Computed values

According to DFT (r2SCAN), a Zn atom (bonded to 4 O; 3.14 Å from the defect) at an O vacancy (charge +2; the missing O was bonded to 1 In, 1 Ga and 2 Zn; nearest metals Zn at 2.0 Å, Ga at 2.1 Å, Zn at 2.1 Å, In at 2.9 Å and Zn at 3.1 Å) in low-density amorphous InGaZnO4 (4.75 g/cm³) (remark: such values missed their lab check; a learned potential made the glass) has a quadrupole coupling C_Q of ⁶⁷Zn of 31.1 MHz and a field-gradient asymmetry η of 0.85. At the DFT (r2SCAN) level, a Zn atom (bonded to 4 O; 3.67 Å from the defect) at an O vacancy (charge +2; the missing O was bonded to 1 In and 3 Zn; nearest metals In at 2.1 Å, Zn at 2.3 Å, Zn at 2.5 Å, Zn at 2.8 Å and Ga at 3.4 Å) in a-In–Ga–Zn–O with cation ratio In:Ga:Zn = 1:1:2 (remark: such values missed their lab check; a learned potential made the glass) shows a quadrupole coupling C_Q of ⁶⁷Zn of -27.0 MHz and a field-gradient asymmetry η of 0.39. According to DFT (r2SCAN), a Zn atom (bonded to 5 O; 3.65 Å from the defect) at interstitial H (charge -1; as a hydroxyl; nearest metals Zn at 2.3 Å, Ga at 2.3 Å, Zn at 2.6 Å, Zn at 2.7 Å and In at 2.7 Å) in a-In–Ga–Zn–O with cation ratio In:Ga:Zn = 4:2:3 (remark: such values missed their lab check; a learned potential made the glass; metals trap two of the electrons, and in HSE06 such forms are almost never as stable as charge +1; the sign means little, as η is near 1) has a quadrupole coupling C_Q of ⁶⁷Zn of -10.0 MHz and a field-gradient asymmetry η of 0.92. According to HSE06 on r2SCAN geometries, a Zn atom (bonded to 4 O; 3.87 Å from the defect) at interstitial H (charge -1; as H on metal; nearest metals Ga at 1.7 Å, Zn at 2.0 Å, Zn at 2.4 Å, Zn at 2.8 Å and Zn at 3.2 Å) in amorphous In-Ga-Zn oxide (In:Ga:Zn = 2:1:3) (remark: such values missed their lab check; a learned potential made the glass; usually not the lowest form at this charge) has a quadrupole coupling C_Q of ⁶⁷Zn of -16.5 MHz. At the LAK on r2SCAN geometries level, a Zn atom (bonded to 4 O; 3.88 Å from the defect) at interstitial H (charge +1; as a hydroxyl; nearest metals Ga at 2.4 Å, Ga at 2.4 Å, Ga at 2.9 Å, Ga at 3.1 Å and Ga at 3.7 Å) in amorphous Ga-Zn mixed oxide with a molar Ga-to-Zn ratio of 1:1 (remark: such values missed their lab check; a learned potential made the glass) shows a quadrupole coupling C_Q of ⁶⁷Zn of -30.4 MHz. According to HSE06 on r2SCAN geometries, a Zn atom (bonded to 4 O at 1.87 to 2.04 Å) in a-In–Ga–Zn–O with cation ratio In:Ga:Zn = 3:1:2 (undefected host, quenched structure no. 5) (remark: such values missed their lab check; a learned potential made the glass) has a quadrupole coupling C_Q of ⁶⁷Zn of 24.4 MHz. According to HSE06 on r2SCAN geometries, a Zn atom (bonded to 4 O at 1.89 to 2.32 Å) in a-In–Ga–Zn–O with cation ratio In:Ga:Zn = 1:3:6 (undefected host, quenched structure no. 2) (remark: such values missed their lab check; a learned potential made the glass) has a quadrupole coupling C_Q of ⁶⁷Zn of 35.3 MHz. According to LAK on r2SCAN geometries, a Zn atom (bonded to 4 O; 3.58 Å from the defect) at an O vacancy holding two H (charge 0; as two H on metals; the missing O was bonded to 1 In and 3 Zn; nearest metals Zn at 2.1 Å, Zn at 2.1 Å, Zn at 2.3 Å, In at 2.3 Å and Zn at 3.2 Å) in amorphous In-Zn mixed oxide with a molar In-to-Zn ratio of 1:3 (remark: such values missed their lab check; a learned potential made the glass) has a quadrupole coupling C_Q of ⁶⁷Zn of 22.9 MHz.